Computed values

Pt12GaGeSn2 (I4/mmm) by PBEsol (remark: doubtful: it includes the strain energy of another functional's geometry) => ΔE_mix vs. P4/mmm Pt₆GaSn and P4/mmm Pt₆GeSn -6.157 meV per atom